| crystal | system | functional | remark | QTAIM charge of the reacting O atom at the transition state [e] | QTAIM charge of the reacting Mo atom at the transition state [e] | QTAIM charge of the reacting C atom at the transition state [e] |
|---|---|---|---|---|---|---|
| a-SiO<sub>2</sub> with a surface OH coverage of 4.1 per nm² | reaction Mo(CO)6 → Mo(CO)5* + CO at a full inhibitor layer of CF3COOH (bound by CF3COOH + OH* → C2O2F3* + H2O; 3.4 per nm²), surface cell area 1.45 nm² | r2SCAN+rVV10 | an unconfirmed saddle; one patch of a glass that a learned potential made; the slab has a lower form | -1.67 | 1.41 | 1.21 |